First-principles data

HISS predicts that O_S near the interface of monolayer MoS<sub>2</sub> capped with amorphous HfO<sub>2</sub> (2.1 Å into the monolayer MoS2 from interface 1, at a site bonded to 3 Mo) (remark: one site in one model; shallow levels aren't counted) has a stable charge state across the band gap of monolayer MoS<sub>2</sub> of 0.00 e.
HISS gives an O dangling bond (backed by one Si) with added H near the interface of amorphous SiO2 on monolayer MoS2 (0.5 Å into the amorphous SiO2 from interface 1) (remark: one site in one model; shallow levels aren't counted; a lower structure may be missing) a stable charge state across the band gap of monolayer MoS<sub>2</sub> of 0.00 e.
HSE06+D3(BJ) gives an O dangling bond (backed by one Al) with added H near the interface of amorphous Al2O3 on monolayer MoS2 (0.3 Å into the amorphous Al2O3 from interface 2) (remark: one site in one model; shallow levels aren't counted; a lower structure may be missing; a form with H as a separate proton is probably lower) a stable charge state across the band gap of monolayer MoS<sub>2</sub> of 0.00 e.